| Formula | Symmetry | Method | Bulk modulus [GPa] |
|---|---|---|---|
| ZrAgPdAu | Pmmm | DFT-HSE06 | 131 |